First-principles data

When CoGa2Se3 [P-3m1] is calculated with r2SCAN+rVV10, the ΔHf is -0.52 eV/atom.

When Co₃Cu₃Se₈ [R-3m] is calculated with DFT (r2SCAN), the ΔHf is -0.29 eV/atom.

We ran r2SCAN+U on TiZrO₃ [R-3m] and found that its ΔHf is -3.18 eV/atom.

We ran DFT (r2SCAN) on SnYSrSb₃ [P3m1] and found that its ΔHf is -0.85 eV/atom.